ScCuS₂ [P-42₁m]
functional: GAM
formation energy from the elements: -0.91 eV/atom

Cs₂VI₃F [Immm], +2% uniaxial strain parallel to [010]
functional: PET-OMat-S (machine-learned potential)
remark: without LO-TO splitting
highest-frequency Γ mode without LO–TO splitting: 284 cm^-1

Ti₂CSi [P6₃/mmc], +1.5% (0001) biaxial strain
functional: DFT (PBEsol)
remark: without LO-TO splitting
highest-frequency Γ mode without LO–TO splitting: 631 cm^-1

La₂Co₂AlSi [P4mm]
functional: HSE06 hybrid DFT
calculated Eg: 0.00 eV

ScTiAuGa [P4mm]
functional: HSE06 hybrid DFT
formation energy from the elements: -0.53 eV/atom

Zn₄STe₃ [Cm]
functional: r2SCAN meta-GGA
remark: without LO-TO splitting
highest-frequency Γ mode without LO–TO splitting: 289 cm^-1

IrGe [P4/nmm]
functional: r2SCAN meta-GGA
calculated density: 14.52 g/cm^3
mean nearest-neighbour (NN) spacing: 2.518 angstrom
lattice constant a: 3.394 angstrom
c-axis length: 5.258 angstrom
⟨d⟩ from the Ir site to its 10 NNs: 2.774 angstrom

ScIn2AlN4 [C2/m]
functional: DFT (PBEsol)
me*: 0.19 m₀

Ba₂Au₄ZnGaIn₂ [C222]
functional: optB88-vdW
remark: doubtful: it relaxed to a cell whose proportions differ from the given one's by over 8%
average volume per atom: 25.5 Å^3/atom

MgZr₂C [R-3m]
functional: LDA (VWN)
density of states N(E) averaged over approximately EF ± 0.2 eV: 0.427 states/eV per atom
mean carrier speed at the Fermi energy: 3.394 10⁵ m/s

MoRh [P2/m], on the lattice of NbRh
functional: PET-OMat-S (machine-learned potential)
min. optical phonon freq. at Γ (imag. as negative): 90.02 cm^-1

RbK₃Zn₂Se₄ [Cm]
functional: DFT (PBEsol)
hole effective mass (harmonic mean over directions): 1.539 m₀
arithmetic mean of the Voigt and Reuss shear moduli: 10.37 GPa
Young's modulus (Voigt–Reuss–Hill average): 27.06 GPa
highest Gamma-point phonon wavenumber of the calculated cell: 223.1 cm^-1
ΔH_mix relative to K₂ZnSe₂ (Ibam) and Rb₂ZnSe₂ (Ibam): 2.469 meV per atom
Poisson's ratio (Voigt–Reuss–Hill average): 0.304

Ti₃W₂Ru [P4/mmm]
functional: SevenNet-0 (machine-learned potential)
bulk elastic modulus: 216 GPa

Sr₃CaSe₈ [P2], +0.8% uniaxial strain parallel to [001]
functional: HSE06 hybrid DFT
lattice constant a: 8.754 angstrom
b-axis length: 4.687 angstrom
c-axis length: 9.336 angstrom
calculated density: 4.519 g/cm^3
mean nearest-neighbour (NN) spacing: 2.648 angstrom
minimum distance from Se to its nearest neighbors: 2.409 angstrom

BaNi₂Al₂ [C2/m]
functional: optB86b-vdW
average volume per atom: 20.2 Å^3/atom

Pt₂CuAl [P4/mmm]
functional: r2SCAN+rVV10
density of states N(E) averaged over approximately EF ± 0.2 eV: 0.182 states/eV per atom
mean carrier speed at the Fermi energy: 6.594 10⁵ m/s
Drude plasma energy ħω_p averaged over directions: 4.359 eV
intraband plasma frequency ωp (E ∥ ab): 3.843 eV
bare c-axis plasma frequency ωp,c: 5.241 eV
ρ × λ (directional average): 20.11 10⁻¹⁶ Ω m²

InGaAs₂ [P3m1]
functional: r2SCAN meta-GGA
min. optical phonon freq. at Γ (imag. as negative): 31.83 cm^-1
mean κ_lat (T = 300 K): 14.72 W m-1 K-1
κL perpendicular to c at 300 K: 16.72 W m-1 K-1
mean phonon thermal conductivity κph at 300 K, excluding phonon-isotope scattering: 14.83 W m-1 K-1
experiment: In0.5Ga0.5As (alloy, F-43m): thermal conductivity 0.05 W/(cm K) (polycrystal, lattice part, minimum of the alloy series)

Nb₂CN [I4₁/amd]
functional: DFT (PBEsol)
density of states N(E) averaged over approximately EF ± 0.2 eV: 0.437 states/eV per atom

SrTa2O6 [P-31m]
functional: DFT (PBEsol)
formation energy from the elements: -3.06 eV/atom

LuScO₂BrCl [Pmm2]
functional: r2SCAN meta-GGA
remark: doubtful
hole effective mass (harmonic mean over directions): 1.015 m₀

Cs₂TlInCl₄ [P2/m]
functional: HSE06 hybrid DFT
calculated Eg (direct): 3.954 eV

RbGaTe₂ [I4/mcm]
functional: BEEF-vdW
formation energy from the elements: -0.73 eV/atom

BeHF [I2₁2₁2₁], -2% (100) biaxial strain
functional: r2SCAN meta-GGA
low-frequency dielectric constant: 3.6

Na₆OPo₂ [P-3m1]
functional: MS-B86bl
average volume per atom: 25.8 Å^3/atom

Mg₂ZnN₂ [I4/mmm]
functional: DFT (PBEsol)
remark: without LO-TO splitting
highest-frequency Γ mode without LO–TO splitting: 721 cm^-1

ScPO₄ (scandium orthophosphate) [P2₁/c]
functional: PET-MAD-S 1.6+D3(BJ) (machine-learned potential)
bulk elastic modulus: 218 GPa

CaMgTl₂ [Fm-3m]
functional: MS0
formation energy from the elements: -0.41 eV/atom

Ta₃W [Fm-3m], lattice fixed to that of V₃W
functional: DFT (PBEsol)
density of states N(E) averaged over approximately EF ± 0.2 eV: 0.744 states/eV per atom
mean carrier speed at the Fermi energy: 8.156 10⁵ m/s
Drude plasma energy ħω_p averaged over directions: 10.89 eV
ρ × λ (directional average): 4.173 10⁻¹⁶ Ω m²

Ga₂TeS [P6₃mc], pressure: 1 GPa
functional: rVV10
remark: without LO-TO splitting
highest-frequency Γ mode without LO–TO splitting: 293 cm^-1

LaRh₂In₂B [P4/mmm]
functional: r2SCAN meta-GGA
formation energy from the elements: -0.57 eV/atom

Ti₂Pd₃ [C2/m]
functional: EAM (force field)
highest Gamma-point phonon wavenumber of the calculated cell: 267.1 cm^-1

BeCd₃Te₄ [P-43m]
functional: BEEF-vdW
average volume per atom: 33.1 Å^3/atom